Relaxed structures from a DFT study of interstitial H near the interface of amorphous ZrO2 on amorphous Al2O3

They can include metastable forms and reference structures, such as a clean host or a free molecule. Learned potentials proposed many of the starting structures, and made any amorphous part.

A periodic cell (Al52HO158Zr40, charge +1), relaxed in r2SCAN:
251
Lattice="11 0 0 0 11 0 0 0 23.5601" pbc="T T T"
O 0.705 4.496 0.15
Al 3.275 7.127 0.087
Zr 0.018 6.546 0.167
Zr 4.622 2.241 0.435
Zr 1.118 9.45 0.397
O 3.73 5.399 0.536
O 7.114 7.242 0.479
O 2.325 0.132 0.588
O 9.6 3.083 0.557
Zr 8.108 1.783 0.841
O 10.108 8.279 1.056
Zr 8.04 8.906 1.075
Zr 4.49 9.97 1.059
O 1.68 7.531 1.252
O 4.385 7.76 1.41
O 8.622 10.926 1.372
O 7.427 4.964 1.585
O 0.867 1.931 1.682
O 6.323 9.812 1.774
Zr 5.342 5.772 1.885
O 4.34 1.059 2
O 4.996 3.653 2
O 10.21 5.849 2.102
Zr 0.01 3.792 2.185
O 0.782 9.783 2.407
O 6.951 1.587 2.586
O 3.349 9.855 2.727
Zr 2.098 0.583 2.784
O 1.627 4.323 3.075
Zr 10.639 8.04 3.072
O 8.502 8.937 3.123
Zr 2.973 7.917 3.261
Zr 8.281 5.327 3.398
O 3.94 6.13 3.375
O 6.651 6.697 3.361
Zr 7.418 10.764 3.493
Zr 5.186 2.37 3.598
O 9.498 3.598 3.592
O 1.25 7.047 3.902
O 3.306 1.586 4.129
O 9.085 0.734 4.189
O 6.939 3.905 4.213
O 9.383 6.942 4.396
O 0.989 0.739 4.478
O 6.038 9.543 4.462
Zr 2.66 4.995 4.627
O 4.403 3.902 4.694
Zr 7.451 7.932 4.878
Zr 8.362 2.495 5.031
O 10.895 8.953 4.976
O 6.5 1.407 5.131
O 3.423 8.366 5.171
Zr 10.412 10.832 5.525
O 1.807 3.398 5.65
O 8.448 9.684 5.63
O 7.509 5.966 5.699
Zr 2.348 1.411 5.992
Zr 5.813 4.748 5.985
Zr 10.877 7.147 6.087
O 1.577 5.923 6.171
Zr 4.768 9.439 6.159
O 4.162 0.41 6.288
O 10.04 1.965 6.285
O 10.171 5.169 6.3
O 4.138 5.896 6.445
O 7.696 3.449 6.718
O 6.503 8.302 6.668
O 1.31 10.86 6.784
O 4.851 3.249 7.187
Zr 0.723 4.126 7.217
Zr 5.762 1.417 7.433
Zr 8.476 5.242 7.547
O 1.088 8.09 7.464
O 7.789 0.807 7.643
O 9.357 7.333 7.647
Zr 7.817 9.692 7.58
O 9.93 10.453 7.576
Zr 2.865 6.907 7.681
O 1.567 2.328 7.919
O 5.828 10.357 7.931
O 6.41 5.303 7.973
O 3.754 8.747 7.977
Zr 9.552 1.619 8.261
O 9.994 3.74 8.437
Zr 0.752 9.876 8.459
O 1.525 5.458 8.551
O 3.988 1.014 8.875
Zr 5.082 4.223 9.027
O 6.181 2.429 9.218
O 4.086 6.07 9.421
O 0.005 0.746 9.526
O 8.403 9.302 9.502
Zr 4.318 10.06 9.543
O 8.591 5.596 9.579
Zr 2.256 1.784 9.781
O 3.204 3.656 9.784
O 2.199 10.436 9.834
Zr 9.471 7.459 9.918
O 8.927 2.178 10.136
O 0.062 8.727 10.057
O 5.798 8.51 10.16
O 2.289 7.424 10.294
Zr 2.112 5.351 10.498
O 0.805 3.726 10.647
Zr 9.6 4.064 10.626
O 5.843 10.971 10.683
Zr 5.647 1.909 11.111
O 5.599 4.067 11.068
O 10.657 6.083 11.099
Zr 4.492 7.281 11.074
Zr 7.291 9.63 11.194
O 3.726 1.61 11.449
Zr 10.189 0.854 11.462
O 3.691 9.13 11.464
O 8.464 7.864 11.61
Zr 1.574 8.967 11.569
O 1.297 1.448 11.757
O 8.222 0.351 11.953
O 8.25 4.475 12.159
O 3.262 5.929 12.205
O 6.18 6.578 12.216
O 10.174 2.726 12.286
Al 6.524 4.846 12.286
O 10.95 10.117 12.306
Al 0.882 3.18 12.369
Al 2.75 1.235 12.901
O 6.489 2.134 12.945
Al 10.783 6.3 12.874
O 1.149 7.474 13.03
Al 7.559 7.364 13.125
O 0.688 4.796 13.212
O 6.957 9.112 13.175
O 2.121 10.484 13.403
Al 8.124 1.358 13.527
O 2.232 2.912 13.538
O 9.115 6.333 13.701
O 4.253 0.659 13.83
Al 2.758 6.616 13.795
O 9.811 0.742 13.89
O 6.622 4.636 14.053
Al 8.409 4.567 14.134
O 3.574 8.207 14.146
Al 0.325 10.686 14.054
Al 5.631 1.553 14.397
Al 3.587 10.028 14.421
O 8.655 2.84 14.478
O 7.031 0.488 14.737
O 4.389 5.88 14.68
Al 1.542 4.102 14.823
Al 6.859 9.715 14.837
O 6.774 7.323 14.917
O 0.864 1.209 15.068
Al 10.23 2.131 15.097
O 1.96 5.849 15.237
Al 4.921 7.545 15.185
Al 5.404 4.626 15.309
O 10.823 9.656 15.402
O 10.858 3.832 15.5
O 5.195 9.519 15.465
O 5.222 2.825 15.567
O 8.23 9.181 15.815
O 8.43 5.209 15.976
O 3.066 10.794 15.956
O 2.433 3.192 16.144
Al 8.2 7.313 16.079
Al 2.216 1.347 16.171
O 9.974 7.086 16.377
O 9.659 1.226 16.525
Al 9.325 10.424 16.507
Al 10.249 5.195 16.589
Al 0.054 8.452 16.668
O 4.305 7.396 16.855
Al 2.287 6.299 16.965
O 5.84 4.88 17.078
Al 4.366 10.284 17.156
Al 5.484 2.43 17.334
O 1.627 7.958 17.344
O 5.189 0.774 17.517
O 7.231 2.849 17.532
Al 7.634 4.66 17.505
O 0.728 5.55 17.501
Al 8.485 1.65 17.738
O 7.358 7.16 17.679
O 10.309 9.669 17.805
O 8.004 10.972 17.791
O 2.332 1.543 17.925
Al 2.52 3.44 17.921
O 3.192 5.203 18.039
Al 5.612 7.627 18.001
O 9.609 4.385 18.115
O 5.558 9.354 18.215
O 2.974 10.103 18.401
H 0.974 1.163 18.594
O 4.328 3.151 18.585
Al 4.876 4.982 18.64
Al 2.125 8.687 18.884
Al 6.922 10.214 18.919
O 1.175 3.611 19.086
Al 0.138 5.12 19.166
O 9.092 2.052 19.311
O 7.628 5.106 19.25
Al 2.826 0.535 19.45
O 5.296 6.585 19.356
Al 8.029 6.942 19.448
Al 10.579 10.345 19.397
O 0.662 0.804 19.489
O 9.773 6.802 19.659
O 7.736 8.843 19.709
Al 8.831 3.826 19.768
O 0.671 9.056 19.864
O 1.141 6.27 20.139
O 3.036 7.947 20.168
O 6.71 0.416 20.279
Al 0.895 2.529 20.446
O 5.3 4.423 20.433
O 2.633 1.992 20.472
Al 3.919 3.197 20.579
Al 0.023 7.569 20.608
O 9.464 10.819 20.622
Al 8.251 1.294 20.732
O 10.347 4.101 20.726
O 3.765 10.656 20.761
Al 2.693 6.314 21.006
O 7.836 3.064 21.062
O 7.263 6.943 21.149
Al 5.708 6.072 21.165
O 2.921 4.504 21.33
Al 7.26 8.674 21.413
Al 3.968 8.867 21.393
Al 5.301 0.276 21.463
O 5.034 2.203 21.558
O 5.669 9.353 21.67
Al 6.351 3.45 21.833
O 4.308 6.938 21.92
O 0.414 2.37 22.15
O 0.047 8.054 22.305
Al 9.493 10.645 22.385
O 8.43 1.03 22.499
Al 10.313 3.822 22.603
O 6.359 5.062 22.575
O 1.933 6.339 22.649
O 8.393 9.288 22.603
O 9.394 5.462 22.909
O 3.111 8.92 23.035
Al 2.465 4.539 23.122
O 0.059 10.942 23.085
O 5.109 0.339 23.233
O 2.745 2.763 23.427
Al 1.267 1.508 23.519
O 6.553 2.694 23.488
Al 7.727 5.681 23.513

A periodic cell (Al52HO158Zr40, charge +1), relaxed in r2SCAN:
251
Lattice="11 0 0 0 11 0 0 0 23.5601" pbc="T T T"
Al 3.268 7.128 0.068
O 0.692 4.525 0.227
Zr 0.005 6.561 0.191
Zr 4.639 2.237 0.446
Zr 1.11 9.461 0.4
O 3.728 5.402 0.534
O 7.093 7.246 0.497
O 2.321 0.135 0.595
O 9.59 3.09 0.605
Zr 8.117 1.765 0.841
Zr 4.487 9.971 1.047
O 10.104 8.297 1.057
Zr 8.032 8.915 1.068
O 1.68 7.533 1.234
O 4.379 7.765 1.391
O 8.63 10.921 1.385
O 7.415 4.973 1.601
O 0.868 1.938 1.701
O 6.319 9.824 1.765
Zr 5.341 5.789 1.897
O 4.349 1.056 2.002
O 4.999 3.659 2
O 10.187 5.87 2.128
Zr 0.011 3.797 2.225
O 0.786 9.779 2.411
O 6.948 1.587 2.576
O 3.351 9.859 2.719
Zr 2.103 0.587 2.792
O 1.631 4.339 3.09
Zr 10.616 8.049 3.085
O 8.489 8.933 3.121
Zr 2.954 7.926 3.254
Zr 8.273 5.333 3.416
O 3.928 6.144 3.37
O 6.633 6.699 3.375
Zr 7.414 10.769 3.501
Zr 5.191 2.378 3.6
O 9.498 3.616 3.627
O 1.234 7.06 3.898
O 3.309 1.595 4.129
O 9.086 0.741 4.186
O 6.932 3.9 4.219
O 9.371 6.953 4.415
O 0.991 0.744 4.481
O 6.031 9.542 4.458
Zr 2.668 5.009 4.645
O 4.403 3.911 4.693
Zr 7.441 7.937 4.884
Zr 8.358 2.496 5.042
O 10.884 8.96 4.983
O 6.503 1.399 5.121
O 3.41 8.379 5.16
Zr 10.41 10.841 5.527
O 8.435 9.697 5.626
O 1.809 3.405 5.653
O 7.504 5.962 5.699
Zr 2.35 1.416 5.997
Zr 5.806 4.752 5.991
Zr 10.868 7.151 6.095
O 1.569 5.931 6.175
Zr 4.759 9.439 6.155
O 4.161 0.41 6.28
O 10.039 1.967 6.288
O 10.165 5.173 6.306
O 4.127 5.902 6.438
O 7.689 3.446 6.726
O 6.496 8.301 6.669
O 1.308 10.864 6.785
O 4.846 3.248 7.186
Zr 0.717 4.126 7.217
Zr 5.756 1.415 7.437
O 1.082 8.093 7.469
O 7.785 0.807 7.641
Zr 8.469 5.24 7.551
O 9.346 7.339 7.647
Zr 7.812 9.693 7.58
O 9.926 10.455 7.574
Zr 2.855 6.91 7.694
O 1.564 2.329 7.916
O 5.824 10.357 7.926
O 6.402 5.302 7.976
O 3.75 8.748 7.972
Zr 9.546 1.617 8.265
O 9.987 3.738 8.436
Zr 0.749 9.881 8.461
O 1.518 5.454 8.552
O 3.981 1.012 8.86
Zr 5.077 4.215 9.031
O 6.176 2.423 9.22
O 4.086 6.065 9.412
O 0.004 0.745 9.524
O 8.406 9.305 9.499
Zr 4.318 10.062 9.54
O 8.59 5.597 9.578
Zr 2.255 1.785 9.78
O 3.199 3.658 9.785
O 2.199 10.437 9.832
Zr 9.473 7.46 9.914
O 8.923 2.173 10.137
O 5.804 8.509 10.148
O 0.061 8.729 10.057
O 2.29 7.424 10.272
Zr 2.102 5.353 10.501
O 0.804 3.717 10.636
Zr 9.601 4.059 10.623
O 5.848 10.97 10.671
Zr 5.656 1.904 11.12
O 5.596 4.06 11.069
O 10.665 6.079 11.086
Zr 4.501 7.276 11.059
Zr 7.292 9.628 11.19
O 3.732 1.603 11.437
Zr 10.193 0.849 11.465
O 3.696 9.124 11.451
O 8.47 7.863 11.606
Zr 1.579 8.967 11.564
O 1.303 1.443 11.752
O 8.225 0.346 11.953
O 8.251 4.463 12.151
O 3.268 5.933 12.19
O 6.186 6.573 12.202
O 10.18 2.724 12.282
Al 6.527 4.84 12.283
O 10.962 10.116 12.305
Al 0.889 3.174 12.359
Al 2.762 1.233 12.896
O 6.499 2.135 12.949
Al 10.786 6.297 12.862
O 1.151 7.472 13.013
Al 7.563 7.357 13.118
O 0.7 4.797 13.19
O 6.956 9.105 13.166
O 2.135 10.484 13.4
Al 8.133 1.354 13.528
O 2.244 2.915 13.52
O 9.119 6.321 13.685
O 4.273 0.656 13.812
Al 2.768 6.618 13.778
O 9.826 0.741 13.881
O 6.629 4.63 14.048
Al 8.415 4.556 14.13
O 3.575 8.207 14.135
Al 0.344 10.69 14.053
Al 5.64 1.551 14.403
Al 3.603 10.031 14.423
O 8.664 2.83 14.478
O 7.041 0.483 14.732
O 4.402 5.878 14.661
Al 1.554 4.109 14.804
Al 6.86 9.714 14.827
O 6.782 7.31 14.905
O 0.881 1.213 15.064
Al 10.244 2.124 15.092
O 1.975 5.854 15.212
Al 4.926 7.544 15.17
Al 5.414 4.628 15.306
O 10.837 9.659 15.396
O 10.863 3.834 15.475
O 5.2 9.502 15.45
O 5.23 2.826 15.569
O 8.229 9.177 15.8
O 3.094 10.819 15.949
O 8.439 5.192 15.969
O 2.433 3.217 16.123
Al 8.206 7.311 16.064
Al 2.227 1.363 16.183
O 9.981 7.072 16.322
O 9.684 1.214 16.523
Al 10.258 5.201 16.549
Al 9.334 10.405 16.503
Al 0.064 8.427 16.637
O 4.307 7.363 16.841
Al 2.332 6.309 16.936
O 5.855 4.889 17.071
Al 4.367 10.316 17.174
Al 5.52 2.421 17.329
O 1.647 7.963 17.311
O 0.743 5.58 17.447
O 5.303 0.751 17.482
O 7.264 2.857 17.517
Al 7.645 4.667 17.509
Al 8.51 1.652 17.734
O 7.372 7.139 17.666
O 10.257 9.568 17.786
O 8.04 10.971 17.8
O 2.455 1.592 17.907
Al 2.538 3.433 17.903
O 3.204 5.197 18.037
Al 5.622 7.622 17.979
O 9.636 4.419 18.119
O 5.56 9.343 18.193
O 2.989 10.102 18.392
O 4.398 3.162 18.593
Al 4.888 4.993 18.632
H 0.558 1.325 18.851
Al 2.127 8.689 18.858
Al 6.91 10.232 18.891
O 1.173 3.651 19.052
Al 0.132 5.175 19.087
O 9.122 2.066 19.305
O 7.634 5.085 19.268
O 5.332 6.588 19.345
O 0.746 0.548 19.396
Al 2.637 0.55 19.415
Al 8.017 6.94 19.446
Al 10.547 10.25 19.367
O 9.766 6.787 19.646
O 7.717 8.844 19.685
Al 8.893 3.834 19.786
O 0.664 8.993 19.848
O 1.144 6.266 20.11
O 3.036 7.94 20.149
O 6.711 0.417 20.275
O 2.618 2.02 20.459
Al 3.962 3.149 20.527
O 5.199 4.47 20.483
Al 0.014 7.54 20.61
O 9.447 10.79 20.589
Al 8.272 1.291 20.715
Al 1.216 3.125 20.726
O 10.419 4.168 20.776
O 3.699 10.685 20.753
Al 2.672 6.314 20.997
O 7.867 3.078 21.067
Al 5.708 6.09 21.17
O 7.261 6.962 21.157
O 2.686 4.37 21.296
Al 5.264 0.281 21.428
Al 7.239 8.701 21.387
Al 3.913 8.923 21.356
O 5.064 2.204 21.539
O 5.628 9.349 21.631
Al 6.377 3.449 21.846
O 4.265 6.876 21.906
O 0.468 2.475 22.218
O 0.03 8.04 22.302
Al 9.507 10.639 22.349
O 8.47 1.042 22.487
O 6.376 5.065 22.567
O 1.92 6.311 22.64
O 8.368 9.307 22.594
Al 10.285 3.839 22.665
O 9.38 5.467 22.941
O 3.093 8.914 23.013
O 0.062 10.959 23.072
O 5.092 0.337 23.21
Al 2.439 4.54 23.197
Al 1.266 1.515 23.535
O 6.566 2.689 23.487
O 2.764 2.776 23.468
Al 7.717 5.69 23.534

A periodic cell (Al52HO158Zr40, charge +1), relaxed in r2SCAN:
251
Lattice="11 0 0 0 11 0 0 0 23.5601" pbc="T T T"
Al 3.275 7.118 0.123
O 0.711 4.503 0.164
Zr 0.043 6.551 0.201
Zr 4.621 2.218 0.398
Zr 1.125 9.466 0.366
O 9.582 3.109 0.537
O 3.742 5.39 0.548
O 7.105 7.265 0.522
O 2.346 0.139 0.596
Zr 8.11 1.79 0.804
O 8.845 10.903 0.947
Zr 8.05 8.945 1.046
O 10.107 8.28 1.062
Zr 4.52 9.97 1.098
O 1.698 7.533 1.289
O 4.407 7.761 1.442
O 7.422 4.975 1.598
O 0.854 1.929 1.673
O 6.391 9.905 1.805
Zr 5.346 5.773 1.891
O 4.368 1.044 1.995
O 5.001 3.634 1.989
O 10.205 5.847 2.137
Zr 0.022 3.795 2.175
O 0.783 9.802 2.393
O 7.018 1.522 2.578
Zr 2.103 0.583 2.77
O 3.36 9.85 2.758
O 1.628 4.329 3.085
Zr 10.612 8.092 3.069
O 8.513 9.011 3.109
Zr 2.952 7.913 3.282
Zr 8.305 5.329 3.384
O 3.925 6.127 3.381
O 6.646 6.687 3.385
Zr 5.208 2.359 3.556
O 9.509 3.601 3.591
Zr 7.352 10.739 3.649
O 1.201 7.094 3.944
O 3.322 1.581 4.117
O 9.098 0.738 4.151
O 6.943 3.88 4.195
O 9.358 6.971 4.393
O 0.999 0.745 4.474
O 5.973 9.465 4.475
Zr 2.688 4.962 4.633
O 4.422 3.872 4.689
Zr 7.439 7.898 4.891
Zr 8.372 2.493 5
O 10.844 8.98 4.989
O 6.522 1.343 5.108
O 3.386 8.324 5.217
Zr 10.407 10.862 5.507
O 8.357 9.757 5.593
O 1.814 3.377 5.651
O 7.511 5.942 5.701
Zr 2.367 1.398 5.982
Zr 5.828 4.709 5.983
Zr 10.904 7.14 6.043
O 1.589 5.9 6.157
Zr 4.746 9.4 6.189
O 4.173 0.378 6.271
O 10.026 1.962 6.279
O 10.175 5.177 6.288
O 4.147 5.86 6.449
O 7.691 3.435 6.698
O 6.509 8.272 6.685
O 1.315 10.861 6.781
O 4.846 3.22 7.186
Zr 0.719 4.118 7.206
Zr 5.749 1.391 7.45
O 1.083 8.077 7.445
Zr 8.479 5.241 7.539
O 9.917 10.446 7.547
O 9.333 7.347 7.629
Zr 7.811 9.681 7.578
O 7.774 0.798 7.675
Zr 2.863 6.889 7.665
O 1.55 2.322 7.917
O 5.822 10.331 7.938
O 6.414 5.27 7.977
O 3.75 8.723 7.998
Zr 9.535 1.621 8.259
O 9.982 3.744 8.422
Zr 0.733 9.868 8.437
O 1.529 5.446 8.54
O 3.964 0.993 8.836
Zr 5.076 4.203 9.028
O 6.159 2.408 9.232
O 4.084 6.054 9.417
O 10.974 0.731 9.518
O 8.405 9.32 9.503
O 8.586 5.6 9.57
Zr 4.308 10.056 9.551
Zr 2.252 1.775 9.762
O 3.194 3.646 9.794
O 2.181 10.429 9.823
Zr 9.458 7.468 9.9
O 0.055 8.723 10.042
O 8.923 2.196 10.137
O 5.802 8.51 10.159
O 2.28 7.419 10.275
Zr 2.103 5.356 10.492
O 0.781 3.742 10.631
Zr 9.594 4.079 10.623
O 5.835 10.971 10.671
Zr 5.66 1.903 11.14
O 5.606 4.062 11.073
O 10.642 6.099 11.088
Zr 4.495 7.273 11.055
Zr 7.286 9.637 11.192
O 3.735 1.575 11.425
O 3.685 9.122 11.449
Zr 10.173 0.864 11.46
Zr 1.569 8.978 11.542
O 8.454 7.868 11.598
O 1.296 1.457 11.732
O 8.198 0.376 11.94
O 8.254 4.495 12.17
O 3.255 5.952 12.2
O 6.174 6.586 12.215
O 10.179 2.731 12.297
Al 0.883 3.187 12.344
Al 6.522 4.854 12.292
O 10.944 10.126 12.294
Al 2.745 1.243 12.877
Al 10.77 6.329 12.857
O 6.478 2.138 12.978
O 1.137 7.498 13.008
Al 7.555 7.38 13.12
O 0.689 4.824 13.181
O 6.966 9.129 13.175
O 2.121 10.489 13.397
Al 8.103 1.344 13.541
O 2.259 2.953 13.483
O 9.114 6.37 13.71
O 4.237 0.685 13.839
Al 2.739 6.664 13.772
O 9.781 0.718 13.89
Al 0.318 10.682 14.042
Al 8.408 4.576 14.136
O 6.619 4.654 14.06
O 3.554 8.238 14.153
Al 5.626 1.548 14.435
Al 3.576 10.061 14.444
O 8.647 2.843 14.471
O 7.02 0.469 14.747
O 4.384 5.899 14.668
Al 1.547 4.172 14.753
O 0.87 1.261 14.946
O 6.772 7.364 14.919
Al 6.864 9.69 14.861
Al 10.225 2.14 15.056
O 1.951 5.919 15.224
Al 4.91 7.563 15.169
Al 5.382 4.627 15.304
O 10.864 9.672 15.434
O 10.867 3.846 15.465
O 5.173 9.519 15.472
O 5.221 2.832 15.581
O 8.273 9.176 15.818
Al 2.209 1.473 16.042
O 8.458 5.237 15.958
O 3.056 10.889 15.977
O 2.462 3.31 16.068
Al 8.237 7.303 16.07
O 9.7 1.242 16.51
O 10.031 7.067 16.451
Al 9.349 10.439 16.536
Al 10.291 5.184 16.603
Al 0.067 8.481 16.724
O 4.237 7.366 16.841
Al 2.448 6.366 16.934
O 5.84 4.912 17.049
Al 4.327 10.353 17.194
Al 5.505 2.448 17.361
O 1.622 7.923 17.395
O 5.251 0.776 17.47
O 7.274 2.877 17.505
Al 7.624 4.691 17.469
O 0.872 5.326 17.489
O 7.341 7.165 17.64
Al 8.522 1.671 17.722
O 1.928 1.76 17.758
Al 2.039 3.774 17.794
O 8.002 10.998 17.762
O 10.339 9.718 17.856
Al 5.585 7.609 17.985
O 9.613 4.431 18.12
O 3.211 5.198 18.071
H 1.165 1.35 18.2
O 5.499 9.342 18.193
O 2.919 10.183 18.449
O 4.468 3.136 18.64
Al 4.904 4.937 18.652
Al 2.127 8.686 18.913
Al 6.888 10.224 18.858
O 7.598 5.131 19.206
O 9.158 2.048 19.295
O 1.033 3.62 19.263
Al 0.009 5.138 19.308
O 5.291 6.574 19.342
Al 8.023 6.954 19.414
Al 10.606 10.37 19.503
O 9.782 6.822 19.635
O 7.71 8.844 19.634
Al 2.642 0.36 19.747
O 0.812 0.651 19.735
Al 8.749 3.82 19.755
O 0.679 9.022 19.887
O 6.669 0.386 20.239
O 1.121 6.264 20.172
O 3.055 7.929 20.172
O 2.709 1.973 20.412
Al 0.96 2.343 20.448
Al 3.967 3.186 20.493
O 5.311 4.452 20.484
Al 0.017 7.573 20.643
Al 8.233 1.264 20.672
O 9.425 10.806 20.689
O 10.119 4.277 20.794
O 7.684 3.006 20.905
O 3.707 10.576 20.917
Al 2.698 6.285 21.004
O 7.279 6.962 21.119
Al 5.731 6.086 21.169
O 2.947 4.486 21.318
Al 7.284 8.699 21.351
Al 3.992 8.798 21.447
Al 5.301 0.249 21.471
O 5.009 2.191 21.588
O 5.685 9.339 21.656
Al 6.324 3.463 21.827
O 4.326 6.939 21.938
O 0.417 2.443 22.124
O 0.098 8.057 22.34
O 8.378 1.146 22.43
Al 10.299 3.874 22.585
O 6.406 5.082 22.577
O 8.394 9.26 22.562
Al 9.415 10.73 22.562
O 1.956 6.328 22.661
O 9.406 5.529 22.985
O 0.126 10.979 23.011
Al 2.477 4.526 23.102
O 3.126 8.9 23.083
O 5.149 0.314 23.248
O 2.737 2.752 23.43
Al 1.249 1.511 23.502
O 6.547 2.726 23.495
Al 7.735 5.72 23.538
